DFT results

Compound	Space group	Case	Method	Result
V4SiC2	Cmcm	(100) surface, ending in V4SiC2 over V4SiC2	r2SCAN	outer atoms move out from slab middle (Si) 0.27 Å; outer atoms move out from slab middle (C) -0.06 Å
stage-2 LiC<sub>12</sub>(0001) slab	-	terminated by 6 C, with Li beneath	r2SCAN+rVV10	outer atoms move out from slab middle (C) 0.01 Å
CrV2S4	C2/m	(110) surface, ending in S over V	r2SCAN	outer atoms move out from slab middle (S) 0.10 Å
monoclinic Gd<sub>2</sub>ZnO<sub>4</sub>(100) slab	C2/m	O-terminated, with O and Gd beneath	r2SCAN	outer atoms move out from slab middle (O) -0.13 Å